| Formula | Symmetry | System | Method | Remark | Result |
|---|---|---|---|---|---|
| tetragonal Ruddlesden–Popper La-4310 | - | +1.5% uniaxial strain along [001] | revPBE | - | density of states within about 0.4 eV of the Fermi energy 0.239 states/eV per atom |
| Sn₂CuAu | P3̄m1 | +3% biaxial strain in the (0001) plane, other dimensions held | RPBE | - | density of states within about 0.4 eV of the Fermi energy 0.387 states/eV per atom; strain-induced change in total energy 18.05 meV/atom; average of the two in-plane principal stresses (tension taken as positive) 3.835 GPa |
| ReMoS₄ | P3̄m1 | at 2 GPa | rev-vdW-DF2 | - | density of states within about 0.4 eV of the Fermi energy 0.436 states/eV per atom |
| chromium mononitride (CrN) | I4/mmm | +1% uniaxial strain along [001] | DFT-PBEsol | doubtful | density of states within about 0.4 eV of the Fermi energy 0.639 states/eV per atom |
| Sn₂HgAu₉ | C2 | - | DFT-r2SCAN | - | density of states within about 0.4 eV of the Fermi energy 0.275 states/eV per atom |
| Pd7Se2 | P21/c | - | DFT-PBE | - | density of states within about 0.4 eV of the Fermi energy 0.570 states/eV per atom |
| Sn₄Fe₇ | P6̄m2 | - | DFT-r2SCAN | - | density of states within about 0.4 eV of the Fermi energy 0.649 states/eV per atom; spin polarization near EF -57.77 %; largest on-site spin moment 2.838 Bohr magnetons |
| InB₅N₃P₃ | P3m1 | - | GFN1-xTB (tight binding) | - | density of states within about 0.4 eV of the Fermi energy 0.083 states/eV per atom |
| Sn₃CuHf₅ | P6₃/mcm | - | DFT-PBE | - | density of states within about 0.4 eV of the Fermi energy 0.696 states/eV per atom |
| W₂Ta₂S₅Se₃ | Cm | - | DFT-r2SCAN | - | density of states within about 0.4 eV of the Fermi energy 0.378 states/eV per atom |
| Sc2FeO3S | P-6m2 | spins alternating (0001) planes | MS2 | - | density of states within about 0.4 eV of the Fermi energy 0.059 states/eV per atom; largest on-site spin moment 3.602 Bohr magnetons |
| RuTaC₂ | P6̄ | - | revPBE | - | density of states within about 0.4 eV of the Fermi energy 0.474 states/eV per atom |
| V₂W₂S₇Se | Pm | on the lattice of W2Mo2S7Se | r²SCAN+rVV10 | - | density of states within about 0.4 eV of the Fermi energy 0.421 states/eV per atom |
| Pd₃La₇ | P6₃mc | - | AM05 | - | density of states within about 0.4 eV of the Fermi energy 1.224 states/eV per atom |
| In₄ZnMgN₄F₄ | F4̄3m | - | DFT-PBEsol | doubtful | density of states within about 0.4 eV of the Fermi energy 0.199 states/eV per atom |
| V₂TaNbO₈ | Pm | - | revPBE | - | density of states within about 0.4 eV of the Fermi energy 0.379 states/eV per atom; spin polarization near EF 77.57 %; largest on-site spin moment 1.783 Bohr magnetons |